Calculated properties

[LDA] Sc3GaN [P63/mmc]: heat of formation = -1.24 eV atom⁻¹
[LDA] BaPtCd3 [I4mm, no. 107]: heat of formation = -0.39 eV atom⁻¹
[r2SCAN] K2MoBr6 [R-3] (remark: doubtful: it includes the strain energy of another functional's geometry): heat of formation = -1.42 eV atom⁻¹
[optB88-vdW] ordered Mo0.4W0.6N [P-6m2, no. 187] (remark: doubtful: it includes the strain energy of another functional's geometry): heat of formation = -0.37 eV atom⁻¹
[SevenNet-l3i5 (machine-learned potential)] NbNi2Si3 [P-4m2]: heat of formation = -0.40 eV atom⁻¹
[LDA] Ta2Sn [I4/mmm, no. 139]: heat of formation = -0.04 eV atom⁻¹
[MS-B86bl] AgNiSn [P4/nmm, no. 129] (remark: doubtful: it includes the strain energy of another functional's geometry): heat of formation = -0.04 eV atom⁻¹
[PET-OMAD-S (machine-learned potential)] SnHg3ZnTe5 [R3m, no. 160]: heat of formation = -0.13 eV atom⁻¹